First-principles data

Sn₈Bi₂AsP₃ (Pm) | DFT-HSE06 (remark: doubtful: it includes the strain energy of another functional's geometry) | enthalpy of mixing ΔH_mix from the R3̄m end members Sn₄BiP₂ and Sn₄BiAs₂ -0.426 meV/atom